Q: What does r2SCAN give for LaY2Rh9 (space group R-3m)?
A: The cell volume per atom is 17.4 Å^3/atom.

Task: estimate the r²SCAN+rVV10 result for Ba2GeO2Te2 (space group P21/m, #11).
Answer: cell volume per atom 26.0 Å^3/atom

Q: What does r2SCAN give for K2Be2Si3O9 (space group P21/c, #14)?
A: The cell volume per atom is 12.8 Å^3/atom.

Q: What does r²SCAN+rVV10 give for Ca3Zn2Sb4 (space group C2/m, #12)?
A: The cell volume per atom is 26.5 Å^3/atom.

Task: estimate the r²SCAN+rVV10 result for C10H10CuN4O6 (space group P21/c, #14).
Answer: cell volume per atom 9.0 Å^3/atom

Q: What does r2SCAN give for TlScSb2O8 (space group Cmmm, #65)?
A: The cell volume per atom is 12.5 Å^3/atom.

Q: What does r2SCAN give for Y2MgCo2 (space group P4/mbm)?
A: The cell volume per atom is 21.0 Å^3/atom.

Task: estimate the r2SCAN result for RaAc2PdO5 (space group P4/mbm, #127).
Answer: cell volume per atom 17.1 Å^3/atom